CoMn2V3(PO4)6 in P1; r²SCAN+U; mean Bader charge (Co) 1.54 e; mean Bader charge (Mn) 1.64 e; mean Bader charge (V) 2.32 e; mean Bader charge (P) 3.90 e; mean Bader charge (O) -1.46 e
RbSbBrF3 in P-1, No. 2; r²SCAN shifted to the HSE06 gap; refractive index at 589 nm (at 50° from a) 1.68; refractive index at 589 nm (at 29° from b) 1.85; refractive index at 589 nm (at 40° from a) 1.86